DFT results

compound & space group & case & theory & calculated maximum gap around the Fermi energy [eV] & calculated energy gap between occupied and unoccupied states [eV] \\
\hline
ordered Ge0.5Si0.5C & No. 160 & neutral Si vacancy (V_Si), 28-atom host supercell & r2SCAN+D3(BJ) & 0.553 & 0.106 \\
InGaAlN3 & Cc & - & DFT-HSE06 & 2.894 & 2.894 \\